* iron aluminum silicide (Fe₃Al₄Si) (P4/mmm): r²SCAN with spin-orbit coupling inversion energy by r2SCAN (negative if inverted) 0.11 eV